formula  system  theory  remark  ⁶⁷Zn quadrupole coupling C_Q (eQV_zz/h) [MHz]
underdense amorphous InGaZnO₄ of density 4.75 g/cm³  Zn atom (bonded to 4 O; 3.79 Å from the defect) at an O vacancy holding one H (charge -1; as H on metal; the missing O was bonded to 2 In and 1 Ga; nearest metals Ga at 1.9 Å, In at 2.0 Å, In at 2.2 Å, Zn at 3.3 Å and Zn at 3.4 Å)  LAK on r2SCAN geometries  such values missed their lab check; a learned potential made the glass; the structure isn't a minimum in HSE06; metals trap two of the electrons, and in HSE06 such forms are almost never as stable as charge +1  -27.6
amorphous indium-zinc oxide (1:3 In:Zn)  Zn atom (bonded to 4 O; 2.45 Å from the defect) at an O vacancy holding two H (charge +2; as one H on metal and a hydroxyl; the missing O was bonded to 3 In and 1 Zn; nearest metals Zn at 2.1 Å, In at 2.1 Å, In at 2.2 Å, In at 2.7 Å and Zn at 2.8 Å)  LAK on r2SCAN geometries  such values missed their lab check; a learned potential made the glass  25.8